Calculated properties

SrGaP (Pnma), Te substituting for P, 1 in 8 by AM05 (remark: doubtful: it includes the strain energy of another functional's geometry) → substitution energy 0.4 eV
Ta₂Nb₁₀Sn₃As (Pmmm), Sb_Sn (next to 12 Nb), 1 in every 6 substituted by DFT-PBEsol → substitution energy -0.5 eV
Cs₂Li₄AsSb (Pmm2), Zn_Li (next to 1 As, 3 Li and 2 Sb), 1 in every 16 substituted by optB88-vdW (remark: doubtful: it includes the strain energy of another functional's geometry) → substitution energy 1.4 eV
alpha-PbO2-type SnO2 (Pbcn), Y substituting for Sn, 1 in 8 by DFT-r2SCAN → substitution energy -2.5 eV